Computed values

PET-OMAD-S (machine-learned potential) gives Ga6Al2P5Sb3 (R3m) an elastic stiffness constant C$_{44}$ of 31.17 GPa, a Poisson's ratio (Hill) of 0.279, a Vickers hardness predicted by an empirical model of 5.076 GPa, a v$_L$ (polycrystal) of 4.969 km s⁻¹, a shear sound speed (polycrystalline) of 2.750 km s⁻¹ and a Debye temperature from elastic constants of 319.9 K.
HSE06 hybrid DFT predicts that monoclinic Sc$_4$ZrS (#15) has a calculated E$_{gap}$ of 0.0 eV.